Compound, Space group, System, Functional, Result, expt.
Al₃GaN₄, Pmn2₁, -, r2SCAN meta-GGA, density 4.03 g/cm³; energy above competing phases 2 meV/atom; cohesive energy 5.48 eV/atom, -
Al₃Na, P6₃/mmc, -, r2SCAN meta-GGA, density 2.14 g/cm³; energy above competing phases 48 meV/atom; cohesive energy 2.92 eV/atom; states at Fermi level 0.41 per eV per atom, -
In₃₁MoS₈Se₄₀, P1, -, r²SCAN+rVV10, density 5.87 g/cm³; energy above competing phases 78 meV/atom, -
Cs₃Mg₃CH₃Br₈, Ama2, -, r²SCAN+rVV10, density 3.97 g/cm³; energy above competing phases 19 meV/atom; cohesive energy 3.39 eV/atom, -
laitakarite (Bi₄Se₃), R3̄m, -, r²SCAN+rVV10, density 8.30 g/cm³; energy above competing phases 5 meV/atom; cohesive energy 2.92 eV/atom; states at Fermi level 0.04 per eV per atom, -
sinhalite (AlBMgO₄), -, -, r2SCAN meta-GGA, density 3.47 g/cm³; energy above competing phases -8 meV/atom; cohesive energy 6.28 eV/atom, "density = 3.48 g/cm³ (sinhalite, single crystal)"
Ga₇O₂₈RuSi₈, P1, -, r2SCAN meta-GGA, density 4.30 g/cm³; cohesive energy 5.70 eV/atom, -
Cs₂F₃O₃SrTa, R3m, -, r2SCAN meta-GGA, density 5.86 g/cm³; energy above competing phases 34 meV/atom; cohesive energy 5.47 eV/atom, -
As₂Ca₄O, Pnma, -, r²SCAN+rVV10, density 2.78 g/cm³; energy above competing phases 155 meV/atom; cohesive energy 4.38 eV/atom, -
beta-tungsten monoboride, Cmcm, -, r2SCAN meta-GGA, density 15.62 g/cm³; energy above competing phases 15 meV/atom; cohesive energy 7.44 eV/atom; states at Fermi level 0.38 per eV per atom, "density = 16 g/cm³ (β); WB (tetragonal, I41/amd): cohesive energy = 7.73 eV per atom (atomization energy from thermochemical data at 298 K)"
M-type lutetium orthotantalate, C2/c, -, r2SCAN meta-GGA, density 9.82 g/cm³; energy above competing phases -60 meV/atom; cohesive energy 7.46 eV/atom, LuTaO4 (phase not stated): density = 9.75 g/cm³
CuIn₄Nb₅O₂₀, P1̄, -, r2SCAN meta-GGA, density 6.10 g/cm³; energy above competing phases 38 meV/atom; cohesive energy 5.77 eV/atom, -
Ir₄Mn₅PdRh, P4/mmm, -, r2SCAN meta-GGA, density 13.78 g/cm³; energy above competing phases 16 meV/atom; cohesive energy 5.36 eV/atom; states at Fermi level 0.61 per eV per atom, -
Ca₄InO₄Y₂, I4/mmm, -, r2SCAN meta-GGA, density 4.40 g/cm³; energy above competing phases 138 meV/atom; cohesive energy 5.11 eV/atom; states at Fermi level 0.25 per eV per atom, -
Co2OsGe4Te2, Pbca, -, r2SCAN meta-GGA, density 8.59 g/cm³; cohesive energy 4.22 eV/atom, -
Ni₂TaTe₂, Pnma, -, r2SCAN meta-GGA, density 8.84 g/cm³; energy above competing phases 12 meV/atom; cohesive energy 4.75 eV/atom; states at Fermi level 0.49 per eV per atom, -
NTi₆, P3̄1m, -, r2SCAN meta-GGA, density 4.65 g/cm³; cohesive energy 5.30 eV/atom; states at Fermi level 0.754 per eV per atom, -
CGe₄Mg₈Ni₁₂, R3m, spin polarization neglected, r2SCAN meta-GGA, density 6.00 g/cm³; cohesive energy 3.96 eV/atom; states at Fermi level 0.396 per eV per atom, -
CaSO4, I41/a, -, r2SCAN meta-GGA, density 3.31 g/cm³; cohesive energy 5.07 eV/atom, "CaSO4 (Cmcm): density = 2.96 g/cm³ (anhydrous), cohesive energy = 2887.8 kJ/mol (298 K, enthalpy of atomisation at 298.15 K)"
AsMo₁₃Ta, P4/nmm, -, DFT (PBEsol), density 10.74 g/cm³; energy above competing phases 42 meV/atom; states at Fermi level 0.53 per eV per atom, -
CsIn4Sb5, Pm, -, r²SCAN+rVV10, density 5.29 g/cm³; energy above competing phases 39 meV/atom; cohesive energy 2.80 eV/atom; states at Fermi level 0.08 per eV per atom, -
beta-mercury(II) sulfide, -, -, r²SCAN+rVV10, density 7.54 g/cm³; energy above competing phases 42 meV/atom; cohesive energy 2.11 eV/atom; states at Fermi level 0.00 per eV per atom, "density = 7.7 g/cm³ (black, cubic, 298 K), cohesive energy = 95 kcal/mol (four-coordinate structure)"
F₃₀GeHfMg₄Sn₄, P1, -, r2SCAN meta-GGA, density 4.12 g/cm³; energy above competing phases 29 meV/atom; cohesive energy 4.60 eV/atom, -
HgOS, R3̄m, -, r²SCAN+rVV10, density 6.36 g/cm³; energy above competing phases 27 meV/atom; cohesive energy 2.91 eV/atom, -